Calculations on extra H atom at an interstitial site near the amorphous HfO2/amorphous Al2O3 interface (distance to interface 2 = 2.3 Å, in a-HfO2, CN(O) = 1 at q = +1, CN(Hf) = 2 at q = -1) with DFT (r2SCAN) (remark: one site in one model; a metastable level in HSE06; the H stays a proton, with its electrons on the stack's own atoms; the same calculation in HSE06 missed its lab check) yield a Fermi level above the amorphous HfO2 VBM at which charge states +1 and 0 have equal formation energy of 4.20 eV.